Simulation summary

Compound; Case; Method; Remark; Quadrupole coupling C_Q of ¹⁷O [MHz]
amorphous InGaZnO4 quenched at 3 K/ps; "O atom (bonded to 1 In and 3 Zn; 3.36 Å from the defect) at an O vacancy holding two H (charge +2; as one H on metal and a hydroxyl; the missing O was bonded to 3 In and 1 Zn; nearest metals In at 2.1 Å, In at 2.1 Å, In at 2.6 Å, Zn at 2.7 Å and Ga at 3.2 Å)"; LAK on r2SCAN geometries; "such values missed their lab check; a learned potential made the glass"; -1.52